Calculated properties

crystal  space group  system  theory  remark  result
AsH$_3$ on amorphous Si$_3$N$_4$ bearing NH$_2$ and NH at 4.3 and 4.3 per nm², respectively  -  molecular adsorbate, areal density 0.86 nm⁻²  HSE06-D3//r2SCAN+rVV10  not checked against measurements; one small patch, and a learned potential made the glass; the surface is metastable, as it has a lower form  energy of adsorption, negative when adsorption is favorable -0.49 eV
fluorinated ZnO(10$\bar{1}$0) in the wurtzite structure, 11.9×10¹⁴ F/cm²  -  reaction Zn* + 2 F* + HNMe2(g) → Zn vacancy + ZnF(NMe2)(g) + HF(g) at a top Zn atom (originally bonded to 4 F and 1 O), in-plane supercell area: 1.34 nm2  HSE06-D3(BJ)//r2SCAN+rVV10  r2SCAN+rVV10 missed its lab check on which materials etch; the surface is metastable, as it has a lower form  energy of the overall reaction per atom removed 3.14 eV
tetragonal P42/nmc Hf$_{0.5}$Zr$_{0.5}$O$_2$ with Y substituting 12.5% of the cation sites and charge-compensating vacancies on 3.12% of the O sites  -  epitaxially strained to the (001) plane of the polar phase at -2% biaxial strain, in its own lowest-energy orientation, single Hf$_{14}$Zr$_{14}$Y$_4$O$_{62}$ SQS  r2SCAN+rVV10  -  mean net Bader charge of Y 2.26 e; mean net Bader charge of Hf 2.73 e; mean net Bader charge of Zr 2.69 e; mean net Bader charge of O -1.37 e
isolated neutral Co–Sb diatomic system  -  CM-frame energies, classical scattering off the repulsive wall of the lowest electronic state found  scalar-relativistic CCSD(T)  not checked against measurements; a point of its curve is missing; less sure, as one determinant describes the pair poorly  transport cross section at 100 eV 4.39 Å²
elemental silicon-I  -  Ar$_{\mathrm{i}}$, charge state q = 0  HSE06 (partly with r2SCAN force constants) + T-matrix  not checked against measurements  frequency of resonant phonon scattering 7.7 THz
Si$_{0.5}$Ge$_{0.5}$(001)-(2×1) at the Si in-plane lattice parameter (ε = −2.0%), otherwise clean  -  reaction SiH2* → SiH* + H* (decomposition of an adsorbed fragment; the group's H moves to a surface Si atom that is two bonds from its site) bridging the two atoms of one dimer (Si and Si), 2.36 nm² simulation cell  r2SCAN+rVV10  one random arrangement of the alloy  ZPE contribution to the activation energy -0.09 eV; zero-point energy correction to the reaction energy 0.00 eV
wurtzite GaN  P63mc  Li on Ga's site next to interstitial H, net spin 1 μB at charge 0 and 0 μB at charge -1  DD-r2SCAN  from an extrapolated curve; such barriers missed their lab check, and real ones can be far lower  Marcus barrier height for electron trapping at the defect with charge 0 1.81 eV; hole capture barrier E$_b$ (classical, CCD, initial charge state q = -1) 0.04 eV; Marcus barrier height for hole trapping at the defect with charge -1 0.01 eV
amorphous In2O3  -  O atom (neighbours In at 2.07 Å (which has 5 O), In at 2.08 Å (6 O), In at 2.09 Å (5 O)), defect-free, quenched sample 2  LAK ΔSCF on r2SCAN geometries  not checked against measurements; a learned potential made the glass  oxygen 1s core-level binding energy minus its mean value in the film without defects -0.54 eV